Calculated properties

formula, method, remark, "log10 rate constant (cm3 molecule-1 s-1, 100 °C, high-P limit)", "log10 rate constant (cm3 molecule-1 s-1, 200 °C, high-P limit)", "log10 rate constant (cm3 molecule-1 s-1, 300 °C, high-P limit)", "log10 rate constant (cm3 molecule-1 s-1, 400 °C, high-P limit)"
gas-phase protolysis Mo(CH2CHCH2)Cp(CO)2 + N2H4 → Mo(CH2CHCH2)(NH2NH)(CO)2 + CpH, transition-state theory with Eckart tunneling on ωB97M-V//ωB97X-D3(BJ), this method missed its lab check on rates, -35.8, -31.4, -28.5, -26.4
gas-phase oxidative addition Ru(CH3)Cp(CO) + SiH2Cl2 → Ru(SiH2Cl)(CH3)CpCl(CO), transition-state theory with Eckart tunneling on PW6B95-D3(BJ)//ωB97X-D3(BJ), "the same calculation in ωB97M-V missed its lab check on rates; part of the path wasn't followed, so the barrier may be higher; overstated, as the saddle lies below the reactants; may be far slower at low pressure; the pair may be trapped as a complex", -10.3, -11.4, -12.2, -12.8
gas-phase ligand exchange Ni(CH2CHCH2)Cp + Zn(C2H5)2 → Ni(C2H5)Cp + Zn(CH2CHCH2)(C2H5), transition-state theory with Eckart tunneling on PW6B95-D3(BJ)//ωB97X-D3(BJ), not checked against measurements, -22.0, -19.2, -17.7, -17.2
the gas-phase protolysis TiF4 + HN(CH3)2 → Ti(N(CH3)2)F3 + HF, transition-state theory with Eckart tunneling on ωB97M-V//ωB97X-D3(BJ), this method missed its lab check on rates, -22.8, -20.8, -19.6, -18.7
gas-phase ligand exchange between HfF4 and SiH2Cl2 to form HfClF3 and SiH2ClF, transition-state theory with Eckart tunneling on r²SCAN-D4//ωB97X-D3(BJ), not checked against measurements, -18.1, -17.3, -16.8, -16.3
the gas-phase silylation TiBr4 + SiH4 → Ti(SiH3)Br3 + HBr, transition-state theory with Eckart tunneling on ωB97M-V//ωB97X-D3(BJ), not checked against measurements, -39.1, -33.3, -29.5, -26.8
gas-phase ligand exchange between WOCl4 and Zn(C2H5)2 to form WO(C2H5)Cl3 and Zn(C2H5)Cl, transition-state theory with Eckart tunneling on PW6B95-D3(BJ)//ωB97X-D3(BJ) (ωB97X-V for some structures), "not checked against measurements; overstated, as the saddle lies below the reactants; another path may be far faster", -12.2, -12.9, -13.3, -13.6
gas-phase silylation reaction TiBr4 + SiHCl3 → Ti(SiCl3)Br3 + HBr, transition-state theory with Eckart tunneling on ωB97M-V//ωB97X-D3(BJ), not checked against measurements, -42.5, -36.4, -32.4, -29.6
protolysis reaction NbF5(g) + (CH3)3CNH2(g) → Nb((CH3)3CNH)F4(g) + HF(g), transition-state theory with Eckart tunneling on PW6B95-D3(BJ)//ωB97X-D3(BJ), the same calculation in ωB97M-V missed its lab check on rates; the pair may be trapped as a complex, -19.4, -18.3, -17.6, -17.0
the gas-phase ligand exchange Pt(CH3)3Cp + AlH3 → PtH(CH3)3 + AlH2Cp, transition-state theory with Eckart tunneling on ωB97M-V//ωB97X-D3(BJ), not checked against measurements; one step's saddle wasn't found in DFT; the pair may be trapped as a complex, -19.9, -17.3, -15.9, -15.5
gas-phase silylation reaction GeCl4 + Si2H6 → GeCl3SiH3 + SiH3Cl, transition-state theory with Eckart tunneling on ωB97M-V//ωB97X-D3(BJ), not checked against measurements, -45.3, -38.7, -34.4, -31.3
the gas-phase protolysis MoCp(CO)2(NO) + HI → MoI(CO)2(NO) + CpH, transition-state theory with Eckart tunneling on PBE0-D3(BJ)//ωB97X-D3(BJ), the same calculation in ωB97M-V missed its lab check on rates, -25.9, -23.5, -21.8, -20.6